Calculated properties

C (Fd-3m), Al on C's site next to Mg on C's site, charge 0, spin 1/2, about Cs symmetry, nucleus: C with 4 C at 1.53 to 1.55 Å, 2.43 Å from the atom with the most spin, mean of 2 alike; r2SCAN on HSE06 geometries (remark: in a test radical the isotropic part was over 25% off the all-electron value); carbon-13 contact hyperfine coupling: 11.2 MHz; b(¹³C) (where A∥ = a + 2b): 2.72 MHz
4H-SiC (P6_3mc), pair made of a boron-on-silicon substitution and a magnesium-on-silicon substitution, 4H polytype, charge 0, spin 3/2, on the quasi-cubic site of Si and the quasi-cubic site of Si, about C1 symmetry, nucleus: C with 3 Si at 1.85 to 1.87 Å and 1 Mg at 2.12 Å, 3.52 Å from the atom with the most spin, mean of 2 alike; PBEsol on HSE06 geometries (remark: the ground state is unsure); carbon-13 contact hyperfine coupling: 7.39 MHz; b(¹³C) (where A∥ = a + 2b): 9.28 MHz; Voronoi spin population of the atom: 0.323 electrons